First-principles data

C14H42CdN4O16 (space group C2, #5) by r²SCAN+rVV10 → number of 2p electrons per nitrogen atom in filled states 3.9, mean energy of the filled nitrogen 2p states measured from the valence band edge -4.87 eV, number of 1s electrons per hydrogen atom in filled states 0.5, mean energy of the filled hydrogen 1s states measured from the valence band edge -5.68 eV, number of 4d electrons per cadmium atom in filled states 10, mean energy of the filled cadmium 4d states measured from the valence band edge -5.87 eV
intermetallic YMg4Ga2 (space group Cmmm, #65) by r2SCAN → number of 4d electrons per yttrium atom in filled states 2.1, occupied Y 4d band centre relative to EF -1.82 eV, number of 4s electrons per gallium atom in filled states 1.3, occupied Ga 4s band centre relative to EF -6.56 eV, number of 4p electrons per gallium atom in filled states 3.1, occupied Ga 4p band centre relative to EF -2.38 eV
intermetallic CaIn2Ga (space group I4/mmm, #139) by r2SCAN → number of 5s electrons per indium atom in filled states 1.3, occupied In 5s band centre relative to EF -5.09 eV, number of 5p electrons per indium atom in filled states 2.1, occupied In 5p band centre relative to EF -2.92 eV, number of 4s electrons per gallium atom in filled states 1.4, occupied Ga 4s band centre relative to EF -5.84 eV
Nb11Al2K4O20F (space group I4/mmm, #139) by r2SCAN → number of 3p electrons per potassium atom in filled states 6.0, mean energy of the filled potassium 3p states measured from the valence band edge -14.27 eV, number of 3p electrons per aluminum atom in filled states 0.6, mean energy of the filled aluminum 3p states measured from the valence band edge -6.30 eV, number of 4d electrons per niobium atom in filled states 3.3, mean energy of the filled niobium 4d states measured from the valence band edge -3.25 eV